First-principles data

When a (110)-oriented surface of NiS (Fm-3m) (thickness t = 13.2 Å) is calculated with PBE, the DOS near EF (about ±0.2 eV) is 0.797 states/eV per atom.

When a (100) surface slab of W2MoSi6 (t_film ≈ 12 Å, surface ∥ parent {112}_tet) is calculated with RPBE, the DOS near EF (about ±0.2 eV) is 0.324 states/eV per atom.

We ran PBEsol on a (100)-oriented surface of InPb4Te5 (I4/mmm) (thickness t = 4.5 Å) (remark: doubtful) and found that its DOS near EF (about ±0.2 eV) is 0.133 states/eV per atom.

When a (110)-oriented surface of Cr (Im-3m) (thickness t = 8.0 Å) is calculated with PBE (remark: doubtful), the DOS near EF (about ±0.2 eV) is 1.110 states/eV per atom.